{"formula": "B5Ca3La3O15", "sg": "P6_3mc", "xc": "HSE06", "calculated min. direct gap [eV]": 6.54}